r2SCAN gives aluminum monoxycarbide (space group I-42d) a formation energy of -1.41 eV/atom.
r2SCAN predicts that Ti2LiNaH2F12 (space group C2/c) has a formation energy of -3.14 eV/atom.
LAK predicts that Ba4SiP4 (space group P-42_1c) has a formation energy of -0.96 eV/atom.
r2SCAN gives Zr2SiO6 (space group P2/c) a formation energy of -3.49 eV/atom.